Computed values

OFR2 predicts that CaSnCl₄ in #12 has an effective mass of electrons of 0.88 mₑ.